HSE06-D3(BJ)//r²SCAN+rVV10 with a ωB97M-V cluster correction gives the etch step (*Si)SiHCl2 + HF(g) → *SiH + SiHCl2F(g) (HF breaking the last Si-Si back bond) on Si(111), with one H on each top Si atom (1.15 nm² cell) (remark: r2SCAN+rVV10 missed its lab check on barriers) an activation energy E_a with respect to the adsorbed reactant state of 1.70 eV, a transition-state energy minus the sum of the isolated reactant energies of 1.51 eV and an energy barrier for the back reaction from the adsorbed product complex of 2.83 eV.
r²SCAN+rVV10 predicts that the reaction N-H* + Hf(OiPr)4 → N-Hf(OiPr)3* + iPrOH (Hf(OiPr)4 = tetraisopropoxohafnium) on a-Si₃N₄ surface bearing 4.3 NH₂ groups and 4.3 NH groups per nm² (supercell area of 2.33 nm²) (remark: this method missed its lab check on barriers; its edge-sharing tetrahedra may be unusually reactive; one patch of a glass that a learned potential made; the slab has a lower form) has a reaction barrier from the adsorbed state of 0.91 eV and a transition-state level, with the zero of energy at the separated reactants of -1.19 eV.
ωB97M-V//r²SCAN+rVV10 with a CCSD(T) cluster correction gives the reaction O-H* + O-Si(SiCl3)Cl2* → (O)2Si(SiCl3)Cl* + HCl (later ligand exchange; following O-H* + Si2Cl6 → O-Si(SiCl3)Cl2* + HCl; the grafted Si is bonded to one O of the surface; SiCl3 = trichlorosilyl) on amorphous SiO2 with 4.1 OH per nm² (1.45 nm² cell) (remark: r2SCAN+rVV10 missed its lab check on barriers; may be largely strain; one patch of a glass that a learned potential made) a forward activation energy of 1.78 eV and a reverse barrier height with respect to the products in their adsorbed state of 1.08 eV.
ωB97M-V//r²SCAN+rVV10 gives the etch step (*Ge)(*GeH)(*Si)SiH + HF(g) + HF(g) → (*Ge)(*GeH)(*Si)SiF + HF(g) + H2(g) (HF replacing H, with a second HF as the proton's relay) on 2×1-reconstructed Si₀.₅Ge₀.₅(100) surface, one H per dimer atom (Si site, starting bonds (Å): H 1.49, Si 2.36, Ge 2.40, Ge 2.45, cell 1.22 nm²) (remark: r2SCAN+rVV10 missed its lab check on barriers; one random arrangement of the alloy) an energy barrier from the adsorbed state of 1.43 eV, a relative energy of the transition state, with the separated reactants as zero of 0.92 eV and an energy barrier of the back reaction from the adsorbed products of 2.31 eV.
optB88-vdW//r²SCAN+rVV10 predicts that the reaction C3H9Si* + H2 → C3H10Si + H* at a full inhibitor layer of hexamethyldisilazane (bound by SiMe3(NHSiMe3) + H* → SiC3H9* + SiC3H11N; 2.7 per nm²) on a-Al₂O₃ with an OH site density of 7.2 sites/nm² (supercell area of 1.11 nm²) (remark: r2SCAN+rVV10 missed its lab check on layers' densities and losses; one patch of a glass that a learned potential made; the slab has a lower form) has a reaction barrier from the adsorbed state of 2.27 eV, a transition-state level, with the zero of energy at the separated reactants of 2.19 eV, an energy of the adsorbed products relative to the separated reactants of 1.04 eV, a ΔE_rxn (separated reactants → separated products) of 1.51 eV and a by-product desorption energy of 0.47 eV.
RPBE//r²SCAN+rVV10 gives the reaction Ru(tmm)(CO)3 → Ru(tmm)(CO)2* + CO* (Ru(tmm)(CO)3 = tricarbonyl(trimethylenemethane)ruthenium) on bare Ru(0001) (1.01 nm² cell) (remark: r2SCAN+rVV10 missed its lab check on barriers; an unconfirmed saddle; the adsorbed molecule has a nearly broken bond) a reaction barrier from the adsorbed state of -0.10 eV.
optB88-vdW//r²SCAN+rVV10 gives the reaction [C2H3O2]* + WF6 → F* + [C2H3O2]WF5* at a full inhibitor layer of acetic acid (bound by AcOH → C2H3O2* + ½ H2; 5.6 per nm²) on bare TiN(100) slab (supercell area of 1.78 nm²) (remark: not checked against measurements; an unconfirmed saddle; its electronic state is in doubt; the adsorbed precursor is ionized, so this holds only at about one per cell) a reaction barrier from the adsorbed state of 0.80 eV.